At the r2SCAN molecular dynamics level, the recoil ejection of SiH2 from the surface of initially clean asymmetric-dimer Si(100)-p(2×2) with H added to a coverage of 10.2 × 10¹⁴ atoms/cm² (kick along the outward normal to the group SiH2 as a whole, which has 2 Si-Si bonds to the surface and whose Si lies 1.27 Å below the highest atom, 1.18 nm² cell at 0 K, one trajectory after a recoil of 6.548 eV) shows a normal kinetic energy of SiH₂ at 8.41 fs of 5.61 eV, a normal kinetic energy of SiH₂ at 18.07 fs of 3.78 eV, a normal kinetic energy of SiH₂ at 29.02 fs of 2.14 eV, a normal kinetic energy of SiH₂ at 45.3 fs of 0.84 eV, a normal kinetic energy of SiH₂ at 73.9 fs of 0.26 eV and a normal kinetic energy of SiH₂ at 124.5 fs of 0.10 eV.